Computed values

TaNbCo4Ga2 (space group P4/mmm) / SCAN / volume per atom 13 Å3/atom
RhF3 (rhodium(III) fluoride) (space group Fd-3m, cubic) / hybrid DFT (HSE06) / calculated largest gap near EF 3.089 eV / calculated ε(lowest unoccupied) − ε(highest occupied) 3.089 eV
Ni6Si4Ti (space group P-6m2, hexagonal) / DFT (r2SCAN) / volume per atom 12 Å3/atom
Al3Ca2 (100) (space group Fdd2, orthorhombic), film 12.7 angstroms in thickness / PET-MAD-S 1.6 (machine-learned potential) / surface energy σ 0.9 J/m^2
AgPdSi2Sr (space group I-4m2, tetragonal) / DFT (r2SCAN) / a 4.375 Å / unit-cell edge length c 10.04 Å
Br2I2OW (space group C2/m, monoclinic), point defect S_Br, 16.7% S-doped / optB86b-vdW / density of states N(E) averaged over approximately EF ± 0.4 eV 0.457 states/eV per atom
CaPb2SnTe4 (space group P2/m) / r²SCAN0 / calculated band gap 1.7 eV
ordered Si0.5Ge0.5 (space group Cmc21, orthorhombic), point defect Sb_Ge (next to 3 Ge and 1 Si), 1 out of 18 / OFR2 (remark: doubtful: it includes the strain energy of another functional's geometry) / substitutional energy 0.8 eV
CaScZn4 (space group F-43m), Ag substituting for Zn, 1 in 16 / r²SCAN+D3(BJ)-ATM+SOC / substitutional energy 0.2 eV
geikielite (magnesium titanium trioxide), point defect Ag_Mg, 1 out of 8 / AM05 (remark: doubtful: it includes the strain energy of another functional's geometry) / substitutional energy 6.5 eV
Ba2Bi2S5 (space group C2/m, monoclinic) / DFT (PBEsol) / volume per atom 29 Å3/atom
3R-calcium digermanide (space group R-3m, rhombohedral) / DFT (r2SCAN) / a 3.974 Å / unit-cell edge length c 15.74 Å / mass per unit volume 4.290 g/cm3 / average nearest-neighbor distance ⟨dNN⟩ 2.726 Å / shortest interatomic contact 2.543 Å
ordered AlP0.8As0.2 (space group Cm, monoclinic) / DD-r²SCANH / calculated largest gap near EF 2.513 eV / calculated ε(lowest unoccupied) − ε(highest occupied) 2.513 eV
CuPtBiS3 (space group P212121), (001) surface, 6.2 Å film / HISS / calculated direct gap Eg,dir 2.122 eV
Cl6CsV (010) (space group C2/m, monoclinic), film 13.8 angstroms in thickness / DFT (r2SCAN) / ionization potential 7.4 eV
ordered Mg0.2Hg0.8S0.2Te0.8 (100) (space group Imm2, orthorhombic), film 9.1 angstroms in thickness / DFT (PBEsol) / conduction band minimum below the vacuum level 4.6 eV